First-principles data

- monoclinic Nb6C5: RPBE density of states within about 0.4 eV of the Fermi level 0.338 states/eV per atom
- Pt3NbS4Se4 (space group P3m1): LDA (VWN) density of states within about 0.4 eV of the Fermi level 0.593 states/eV per atom
- BiVAs2Br2 (space group Pmm2): PBE+D3(BJ) (remark: doubtful) density of states within about 0.4 eV of the Fermi level 0.422 states/eV per atom, largest spin moment on one atom 2.169 μB
- Sn2CuO3 (space group Cmm2): PBE+D3(BJ) density of states within about 0.4 eV of the Fermi level 0.271 states/eV per atom